Computed values

We ran r²SCAN+D3(BJ) on ordered In0.5Ga0.5Sb in P3m1 and found that its V/N is 31.3 Å^3/atom. When CoPtAl2 in P4/mmm is calculated with DFT-PBE, the total magnetic moment per atom is 0.19 μ_B/atom.